RhSi (P2_13), Rh vacancy by PBEsol + dilute-defect thermodynamics (remark: the same calculation in r2SCAN missed its lab check on diffusion in compounds) -> effective defect formation energy E_f,eff from the local Arrhenius slope of concentration at 300 °C, stoichiometric compound 1.32 eV, E_f^eff (300 °C, 0.2 at.% excess Rh) 2.31 eV, E_f^eff (300 °C, 0.2 at.% excess Si) 0.00 eV